When the (010) surface of BaMgF4 in Cmcm (7.2 Å film) is calculated with r2SCAN-L, the E<sub>vac</sub> − E<sub>VBM</sub> is 8.11 eV.
When a CaHOF(1 0 0) slab in Pmn2<sub>1</sub>, orthorhombic (film thickness 7.0 Å) is calculated with DFT-r2SCAN, the E<sub>vac</sub> − E<sub>VBM</sub> is 6.31 eV.
When a RuTlF<sub>6</sub>(11-20) slab in R-3m, rhombohedral (film thickness 11.6 Å) is calculated with DFT-r2SCAN, the E<sub>vac</sub> − E<sub>VBM</sub> is 8.30 eV.
We ran HSE12 on a free-standing 2D crystal of TiS<sub>2</sub> and found that its E<sub>vac</sub> − E<sub>VBM</sub> is 6.22 eV.